With r2SCAN+rVV10, we obtain for initially bare rutile TiO2(110), after replacing 5.2 O per nm² by 2 Br each (1.15 nm² cell) (remark: a rebuilt layer, which a real surface needn't reach; from a provisional projection; sensitive to the slab's thickness) an avg. ICOHP (Ti–O back bonds, intact), after modification, surface Ti bound to 1 added Br of -4.52 eV.